formula & symmetry & method & remark & result \\
\hline
Ge2N2S & I4/mmm & PET-OMAD-S (machine-learned potential) & doubtful: the cell is unstable against strain in DFT & C11 166.9 GPa; C12 182.2 GPa; C13 45.56 GPa; C33 293.1 GPa; C44 29.11 GPa \\
NaOsF6 & R-3 & GGA-PBEsol & doubtful: the cell is unstable against strain in DFT & C11 9.19 GPa; C12 30.37 GPa; C13 11.77 GPa; C33 26.81 GPa; C44 5.62 GPa \\
MoTiAl2 & P4/mmm & HISS & doubtful: the cell is unstable against strain in DFT & C11 165.6 GPa; C12 226.4 GPa; C13 95.51 GPa; C33 288.5 GPa; C44 125.5 GPa \\
YMn2Hg & R3m & GGA-PBEsol & doubtful: the cell is unstable against strain in DFT & C11 -174.8 GPa; C12 -248.5 GPa; C13 43.15 GPa; C33 92.48 GPa; C44 47.42 GPa \\
HgTlAs3O6 & R3 & MACE-MPA-0 (machine-learned potential) & - & C11 27.36 GPa; C12 24.33 GPa; C13 19.35 GPa; C33 55.80 GPa; C44 5.42 GPa \\
NaRbSeO4 & I-4 & GGA-PBEsol & - & C11 37.41 GPa; C12 19.40 GPa; C13 18.75 GPa; C33 24.09 GPa; C44 -0.16 GPa \\
Cd2SrBr6 & P-62m & vdW-DF3-opt1 & doubtful: the cell is unstable against strain in DFT & C11 -42.26 GPa; C12 133.8 GPa; C13 24.97 GPa; C33 41.53 GPa; C44 12.98 GPa \\
Mn2PtGe & P4/mmm & SevenNet-0 (machine-learned potential) & - & C11 154.7 GPa; C12 71.25 GPa; C13 131.0 GPa; C33 201.5 GPa; C44 41.85 GPa \\
MgLiCuZn & F-43m & PET-MAD-S 1.6 (machine-learned potential) & - & C11 50.67 GPa; C12 52.54 GPa; C44 40.35 GPa \\
Pb2SnNbO6 & R3m & SevenNet-l3i5 (machine-learned potential) & - & C11 97.32 GPa; C12 63.67 GPa; C13 15.77 GPa; C33 56.03 GPa; C44 0.16 GPa \\
AlLa2Y & I-4m2 & GGA-PBEsol & doubtful: the cell is unstable against strain in DFT & C11 26.90 GPa; C12 84.14 GPa; C13 24.93 GPa; C33 70.90 GPa; C44 27.79 GPa \\
ZnIn2 & I4/mcm & PET-OMat-S (machine-learned potential) & - & C11 43.74 GPa; C12 29.52 GPa; C13 35.16 GPa; C33 61.29 GPa; C44 4.62 GPa \\
SrBeSi2As4 & I-4 & PET-MAD-S 1.6 (machine-learned potential) & - & C11 95.96 GPa; C12 52.83 GPa; C13 43.74 GPa; C33 37.06 GPa; C44 20.94 GPa \\
LiGeP2 & I-42d & GGA-PBEsol & doubtful: the cell is unstable against strain in DFT & C11 18.78 GPa; C12 82.25 GPa; C13 37.43 GPa; C33 44.54 GPa; C44 -10.73 GPa \\
Ta2Au2In & I4/mmm & PET-OMAD-S (machine-learned potential) & - & C11 167.3 GPa; C12 172.6 GPa; C13 107.1 GPa; C33 178.1 GPa; C44 32.90 GPa \\
LuFeO3 & R-3c & PET-OMat-S (machine-learned potential) & doubtful: the cell is unstable against strain in DFT & C11 -144.1 GPa; C12 605.0 GPa; C13 72.39 GPa; C33 221.0 GPa; C44 53.65 GPa \\